Calculated properties

amorphous Al2O3 with 7.2 OH per nm², carrying the product of O-H* + MoOF4 → O-MoOF3* + HF, reaction MoOF3* + H2 → MoHF3(OH)*, simulation cell cross-section 1.11 nm² by rev-vdW-DF2//r2SCAN+rVV10 (remark: not checked against measurements; a lower path may exist; one patch of a glass that a learned potential made; the slab has a lower form) => activation barrier from the adsorbed state 2.11 eV, saddle-point energy relative to the isolated reactants 2.03 eV
bare Cu(111), reaction Ru(tmm)(CO)3 → Ru(tmm)(CO)2* + CO* (Ru(tmm)(CO)3 = tricarbonyl(trimethylenemethane)ruthenium) at a full inhibitor layer of iodoethane (bound by EtI → C2H5* + I*; 2.7 per nm²), less one molecule per cell,, 1.48 nm² cell, gas at 10 Pa by transition-state theory on r2SCAN+rVV10 (remark: not checked against measurements; the inhibitors move aside, over an unknown barrier; with estimated vibrations) => Arrhenius activation energy of the surface reaction starting from the adsorbed state at 250 °C 0.13 eV, log10 of the pre-exponential factor for the reaction from the adsorbed state in s⁻¹ at 250 °C 12.6, log10(k/s⁻¹) from the adsorbed state at 250 °C 11.4, base-10 logarithm of the reverse rate coefficient in s⁻¹ at 250 °C 7.5
chlorinated monoclinic HfO2(-111) surface with 2.3 terminal and 6.9 bridging Cl atoms per nm², reaction Ru(tmm)(CO)3 → Ru(tmm)(CO)2* + CO (Ru(tmm)(CO)3 = tricarbonyl(trimethylenemethane)ruthenium), lateral cell area 1.31 nm², under 10 Pa of gas by transition-state theory on r2SCAN+rVV10 (remark: not checked against measurements; includes the strain of a crowded layer) => E_A (Arrhenius) for volatile product desorption at 250 °C 0.11 eV, log10 of the attempt frequency for desorption of the volatile product in s⁻¹ at 250 °C 13.9, base-10 logarithm of the product desorption rate constant in s⁻¹ at 250 °C 12.8
clean (110) facet of W, reaction Mo(C6H6)2 → Mo(C6H6)* + C6H6* at a full inhibitor layer of butanethiol (bound by BuSH → C4H9S* + ½ H2; 6.1 per nm²), lateral cell area 1.48 nm², under 10 Pa of gas by transition-state theory on rev-vdW-DF2//r2SCAN+rVV10 (remark: not checked against measurements; a structure isn't fully relaxed; from a constrained structure, not a true saddle; the final products' energy is unknown; the inhibitors move aside, over an unknown barrier; with estimated vibrations) => base-10 logarithm of the per-site net rate in s⁻¹ at 150 °C, assuming no competing reactions -101.4, base-10 logarithm of the per-site net rate in s⁻¹ at 250 °C, assuming no competing reactions -82.3, base-10 logarithm of the per-site net rate in s⁻¹ at 350 °C, assuming no competing reactions -69.3
clean (110) facet of Mo, reaction MoCl5 → MoCl4* + Cl* at a full inhibitor layer of (dimethylamino)dimethyl(octyl)silane (bound by SiMe2(nOct)(NMe2) → SiC12H28N* + ½ H2; 2.6 per nm²), lateral cell area 1.54 nm², under 10 Pa of gas by transition-state theory on r2SCAN+rVV10 (remark: not checked against measurements; a product has no bond to the surface, and might desorb; each molecule is taken to wait as the bound ion; from a constrained structure, not a true saddle; the adsorbed precursor is ionized, so this holds only at about one per cell; the product can fall back, so it assumes a further step that takes 1 s; with estimated vibrations) => base-10 logarithm of the per-site net rate in s⁻¹ at 250 °C, assuming no competing reactions -0.5, base-10 logarithm of the per-site net rate in s⁻¹ at 400 °C, assuming no competing reactions 2.1, base-10 logarithm of the per-site net rate in s⁻¹ at 550 °C, assuming no competing reactions 2.0
Ru(0001) surface covered by a quarter monolayer of oxygen on hcp sites in a (2×2) pattern, reaction MoO2Cl2 → MoO2Cl* + Cl* at a full inhibitor layer of (dimethylamino)trimethylsilane (bound by SiMe3(NMe2) → SiC3H9* + C2H6N*; 1.1 per nm²), less one molecule per cell,, lateral cell area 1.76 nm², under 10 Pa of gas by transition-state theory on rev-vdW-DF2//r2SCAN+rVV10 (remark: not checked against measurements; an upper limit; with estimated vibrations) => log10 γ (γ = reaction probability per collision) at 400 °C 0.0
amorphous SiO2 with 4.1 OH per nm², bis(ethylcyclopentadienyl)ruthenium adsorbed on a full inhibitor layer of benzoic acid (bound by PhCOOH + OH* → C7H5O2* + H2O; 3.4 per nm²), 1.45 nm² cell, gas at 10 Pa by transition-state theory on HSE06-D3(BJ)//r2SCAN+rVV10 (remark: not checked against measurements; one patch of a glass that a learned potential made; the slab has a lower form; with estimated vibrations) => log10 of the equilibrium fractional coverage by the intact molecule at 250 °C, ignoring reactions -7.1
amorphous MoO3 with 4.1 OH per nm² (a model of molybdenum's native oxide), carrying the product of Ru(chd)(CO)3 → Ru(chd)(CO)2* + CO, reaction Ru(chd)(CO)2* + H2 → RuH(CO)2(chd·H)*, lateral cell area 1.46 nm², under 10 Pa of gas by transition-state theory on r2SCAN+rVV10 (remark: not checked against measurements; its electronic state is in doubt; one patch of a glass that a learned potential made; the precursor's own reaction is doubtful; the product can fall back, so it assumes a further step that takes 1 s; with estimated vibrations) => base-10 logarithm of the per-site net rate in s⁻¹ at 150 °C, assuming no competing reactions -6.6, base-10 logarithm of the per-site net rate in s⁻¹ at 250 °C, assuming no competing reactions -7.3, base-10 logarithm of the per-site net rate in s⁻¹ at 350 °C, assuming no competing reactions -7.8, base-10 logarithm of the per-site net rate in s⁻¹ at 450 °C, assuming no competing reactions -8.2
O-terminated TiN(111) with 1 ML O on the sites of the next N layer and H on 1/3 of the O atoms, reaction O-H* + WCl5 → O-WCl4* + HCl, simulation cell cross-section 0.93 nm² by rev-vdW-DF2//r2SCAN+rVV10 (remark: r2SCAN+rVV10 missed its lab check on barriers; a lower path may exist; other bonds change too) => saddle-point energy relative to the isolated reactants -0.06 eV
clean C54-TiSi2(001), reaction Hf(NMe2)4 → C8H23HfN4* + H* (by C-H scission; Hf(NMe2)4 = tetrakis(dimethylamido)hafnium) at a full inhibitor layer of aniline (bound by aniline → C6H6N* + H*; 4.5 per nm²), lateral cell area 1.57 nm², under 10 Pa of gas by transition-state theory on optB88-vdW//r2SCAN+rVV10 (remark: not checked against measurements; a higher saddle may lie on the way; the inhibitors move aside, over an unknown barrier; the slab has a lower form; with estimated vibrations) => log10(k/s⁻¹) from the adsorbed state at 250 °C -18.0, base-10 logarithm of the reverse rate coefficient in s⁻¹ at 250 °C 3.7, log10 γ (γ = reaction probability per collision) at 250 °C -30.2
wurtzite CoO(0001) with 5.7 bridging OH per nm² (a model of native cobalt oxide), reaction Ru(tmm)(CO)3 → Ru(tmm)(CO)2* + CO (Ru(tmm)(CO)3 = tricarbonyl(trimethylenemethane)ruthenium) at a full inhibitor layer of butylphosphonic acid (bound by BuPO3H2 → PC4H10O3* + H*; 2.8 per nm²), less one molecule per cell,, simulation cell cross-section 1.40 nm² by rev-vdW-DF2//r2SCAN+rVV10 (remark: not checked against measurements; an unconfirmed saddle; this method nearly closes the oxide's gap) => saddle-point energy relative to the isolated reactants 1.11 eV, activation barrier from the adsorbed state 1.95 eV, shift of the transition-state energy by the inhibitor, inhibited less uninhibited surface, each at its best site 0.21 eV
disordered RuO2/Ru(0001) with 3.8 OH nm⁻², a stand-in for ruthenium's native oxide, reaction Ta(NMe2)5 → C10H29N5Ta* + H* (by C-H scission; Ta(NMe2)5 = pentakis(dimethylamido)tantalum), simulation cell cross-section 1.57 nm² by r2SCAN+rVV10 (remark: one patch of a glass that a learned potential made; other bonds change too) => Bader net atomic charge of the reacting Ru at the saddle point 1.20 e, Bader net atomic charge of the reacting C at the saddle point 0.61 e, Bader net atomic charge of the reacting H at the saddle point -0.08 e
Si(100)-(2×1) with one Si–NH2 and one Si–H per dimer and all Si–NH2 sites along the same edge of the row, reaction [C4H9S]* + Ru(tmm)(CO)3 → [C4H9S]Ru(tmm)(CO)2* + CO (Ru(tmm)(CO)3 = tricarbonyl(trimethylenemethane)ruthenium) at a full inhibitor layer of butanethiol (bound by BuSH + NH2* → C4H9S* + NH3; 3.4 per nm²), less one molecule per cell,, simulation cell cross-section 1.18 nm² by r2SCAN+rVV10 (remark: not checked against measurements; an unconfirmed saddle) => saddle-point energy relative to the isolated reactants 1.31 eV, activation barrier from the adsorbed state 1.91 eV
amorphous TiO2 (4.1 OH/nm²) after O-H* + RuCpEt(CO)2 → O-Ru(C5H5)(CO)2* + C2H6, reaction Ru(C5H5)(CO)2* + H2 → RuH(CO)2* + CpH, simulation cell cross-section 1.46 nm² by r2SCAN+rVV10 (remark: one patch of a glass that a learned potential made) => H–C separation at the saddle point for the bond that forms 1.36 Å, Ru–H separation at the saddle point for the bond that forms 1.75 Å, H-H separation in the transition state, bond broken in the reaction 1.08 Å, lower bound on the imaginary frequency along the reaction coordinate at the transition state 1151 cm^-1
(0001)-oriented hexagonal La2O3 with a hydroxyl-terminated surface carrying 10.0 OH sites per nm², tetrakis(dimethylamido)hafnium adsorbed on a full inhibitor layer of aniline (bound by aniline + OH* → C6H6N* + H2O; 3.3 per nm²), simulation cell cross-section 1.20 nm² by transition-state theory on HSE06-D3(BJ)//r2SCAN+rVV10 (remark: not checked against measurements; the slab has a lower form; the surface has many forms, and lower ones may exist; with estimated vibrations) => Arrhenius desorption activation energy of the intact molecule at 250 °C 0.74 eV, log10 of the rate coefficient for molecular desorption in s⁻¹ at 150 °C 10.3, log10 of the rate coefficient for molecular desorption in s⁻¹ at 250 °C 12.0, log10 of the rate coefficient for molecular desorption in s⁻¹ at 350 °C 13.1
clean (0001) facet of Co, tricarbonyl(cycloheptatriene)molybdenum adsorbed, simulation cell cross-section 0.84 nm² by r2SCAN+rVV10 => adsorption energy of the intact molecule, negative when bound -2.88 eV
a-Si3N4 surface bearing 4.3 NH2 groups and 4.3 NH groups per nm², reaction [C2H4S2]H* + Hf(NMe2)4 → [C2H4S2]Hf(NMe2)3* + HNMe2 (Hf(NMe2)4 = tetrakis(dimethylamido)hafnium) at a full inhibitor layer of 1,2-ethanedithiol (bound by ethanedithiol + NH2* → C2H5S2* + NH3; 3.4 per nm²), less one molecule per cell,, lateral cell area 1.16 nm², under 10 Pa of gas by transition-state theory on optB88-vdW//r2SCAN+rVV10 (remark: not checked against measurements; its edge-sharing tetrahedra may be unusually reactive; one patch of a glass that a learned potential made; the reference layer relaxed to a lower form; the slab has a lower form; with estimated vibrations) => Arrhenius activation energy of the surface reaction starting from the adsorbed state at 250 °C 0.26 eV, log10(k/s⁻¹) from the adsorbed state at 250 °C 10.6, base-10 logarithm of the reverse rate coefficient in s⁻¹ at 250 °C 8.5, log10 γ (γ = reaction probability per collision) at 250 °C -0.1
θ-TaN(0001) (full NH layer at the lattice positions of the next N), reaction N-H* + SiMe3(NMe2) → N-SiMe3* + HNMe2 (SiMe3(NMe2) = (dimethylamino)trimethylsilane), simulation cell cross-section 0.89 nm² by RPBE//r2SCAN+rVV10 (remark: r2SCAN+rVV10 missed its lab check on barriers; a structure isn't fully relaxed; its electronic state is in doubt) => activation barrier from the adsorbed state 3.65 eV, saddle-point energy relative to the isolated reactants 4.05 eV
bare WC(0001) with W termination, reaction Mo(CO)6 → Mo(CO)5* + CO*, simulation cell cross-section 0.88 nm² by r2SCAN+rVV10 (remark: not checked against measurements) => ΔE_rxn (separated reactants → adsorbed products, surface annealed) -5.90 eV
amorphous WO3 with 4.1 OH per nm² (a model of tungsten's native oxide), carrying the product of O-H* + RuCp2 → O-Ru(C5H5)* + CpH, H2 adsorbed, 1.46 nm² cell by r2SCAN+rVV10 (remark: not checked against measurements; one patch of a glass that a learned potential made; the precursor's own reaction is doubtful) => adsorption energy of the intact molecule, negative when bound -0.08 eV